DFT results

0.25 ML O(hcp)/Ru(0001)-(2×2), surface Ru atom (bonded to H, O and 9 Ru; 1.1 Å below the adsorbate-free surface's top heavy atom; one of 3 alike) beside reacted SiHMe3 (split into C3H9Si (on O) and H (on Ru)), θ = 0.99 nm⁻²; r²SCAN on r²SCAN+rVV10 geometries (remark: other products may be lower); Bader charge of Ru (ground state) 0.28 e; Bader charge of Ru (with the core hole, counting its charge) -0.04 e; range of the initial-state Ru 3d5/2 shifts over the like atoms (highest less lowest) 0.18 eV